Simulation summary

Pb3S2Se [Cmcm] | PET-OMAD-S (machine-learned potential) | ΔHf: -0.5 eV atom⁻¹
BaPbZr2O6 [No. 25] | DFT (PBE) | ΔHf: -3.0 eV atom⁻¹
PtNi3 [Pmmm] | DFT (PBEsol) | ΔHf: 0.0 eV atom⁻¹
AgH4BiO4 [P2/m] | MACE-MPA-0 (machine-learned potential) (remark: doubtful: it includes the strain energy of another functional's geometry) | ΔHf: -1.0 eV atom⁻¹
Rb4TiSe4 [P-43m] | DFT-LDA | ΔHf: -1.2 eV atom⁻¹
Zr3Ti2Si3 [P63/mcm] | PET-OMAD-S (machine-learned potential) | ΔHf: -0.9 eV atom⁻¹
W2IrPt [No. 25] | MS2 (remark: doubtful: it includes the strain energy of another functional's geometry) | ΔHf: -0.3 eV atom⁻¹
Au3Mg [No. 221] | DFT (PBE) | ΔHf: -0.4 eV atom⁻¹
HfVW [Imma] | DFT (PBE) | ΔHf: -0.1 eV atom⁻¹
Nb2S5 [No. 139] | DFT (PBE) (remark: doubtful: it includes the strain energy of another functional's geometry) | ΔHf: -0.5 eV atom⁻¹
TeMoO6 [No. 191] | DFT (PBEsol) | ΔHf: -1.4 eV atom⁻¹
B3NPAs [No. 156] | DFT (PBE) | ΔHf: 0.0 eV atom⁻¹